{"formula": "Co1 Ni1 Si6 Ti1", "sg": "#107", "xc": "r2SCAN", "remark": "doubtful: it includes the strain energy of another functional's geometry", "enthalpy of formation [eV per atom]": -0.37}
{"formula": "Ga1 O3 Sc1", "sg": "#12", "case": "(100) facet, 6.3 Å thick film", "xc": "PBE", "CBM depth below vacuum [eV]": 3.06}
{"formula": "Mo1 Rb4 S4", "sg": "#215", "case": "neutral S antisite on the Mo site, cell size N_atoms = 36", "xc": "HSE06", "remark": "doubtful", "calculated maximum gap around the Fermi energy [eV]": 0.967}
{"formula": "ordered Hf0.2Zr0.6Ti0.2N", "sg": "#160", "case": "Hf-site Nb, 1 of 4 replaced", "xc": "r2SCAN", "N(E) within ~0.4 eV of E_F [states/eV per atom]": 0.338}